{"compound": "gas-phase dissociation GeHMe3⁺ → GeMe3 + H⁺", "method": "ωB97M-V//ωB97X-D3(BJ)", "remark": "not checked against measurements", "dissociation energy D_0 [eV]": 7.79}
{"compound": "gaseous CoI(CO)2", "system": "name: dicarbonyliodocobalt", "method": "ωB97M-V//ωB97X-D3(BJ)", "remark": "spin-contaminated", "change in anion energy upon geometry optimization from the neutral structure [eV]": -0.33}
{"compound": "Cu(CH3N(CH3)CH2C(CH3)O)(dmap) adsorbed on Cu(111)", "system": "dmap: 1-dimethylamino-2-propoxide", "method": "rev-vdW-DF2", "minimum Cu-Cu bond length between adsorbate and surface [Å]": 2.42, "d_min(O–Cu), adsorbate O to surface Cu [Å]": 2.02, "longest intra-adsorbate C-C bond length [Å]": 1.53, "longest C–O bond in the adsorbed species [Å]": 1.43, "intramolecular Cu–N bond length of the adsorbed species [Å]": 2.12, "longest C–N bond in the adsorbed species [Å]": 1.48}
{"compound": "free pair of neutral potassium and rhenium atoms", "system": "lowest electronic state found, classical scattering by the repulsive part of the potential, Re striking K at rest, by laboratory energy", "method": "scalar-relativistic r²SCAN", "remark": "not checked against measurements", "nuclear stopping power per unit atomic number density at 576 eV [eV Å²]": 700, "nuclear stopping power per unit atomic number density at 1729 eV [eV Å²]": 1310, "nuclear stopping power per unit atomic number density at 5763 eV [eV Å²]": 2390, "nuclear stopping power per unit atomic number density at 17288 eV [eV Å²]": 3730}